Simulation summary

Task: estimate the r²SCAN result for substitutional Cd on the Ti site in C15 Cr2Ti (site fraction 1/8).
Answer: unit cell dimension a 6.824 angstrom, mean dopant–neighbour distance over the 16 closest atoms 2.886 angstrom and per-atom volume change ΔV/V_0 0.727 %

Q: What does HSE06 give for Pb substituting for Ca in Ca2SnO4 [Pbam] (1 in 8)?
A: The unit cell dimension a is 5.796 angstrom, the b-axis length is 9.844 angstrom, the unit-cell parameter c is 3.269 angstrom, the mean dopant–neighbour distance over the 7 closest atoms is 2.559 angstrom and the per-atom volume change ΔV/V_0 is 2.381 %.

Q: What does r²SCAN give for Fe3Ge [Pm-3m]?
A: The unit cell dimension a is 3.667 angstrom.
In experiments on Fe3Ge (Pm-3m), a = 3.66 Å (cubic L1_2 (ε1)).

Task: estimate the r²SCAN result for substitutional Cr on the Fe site (next to 4 Fe, 2 Pd and 6 Pt) in Fe5PdPt4 [P2/m] (site fraction 1/20).
Answer: unit cell dimension a 4.608 angstrom, b-axis length 2.747 angstrom, unit-cell parameter c 11.07 angstrom, mean dopant–neighbour distance over the 12 closest atoms 2.719 angstrom and per-atom volume change ΔV/V_0 0.422 %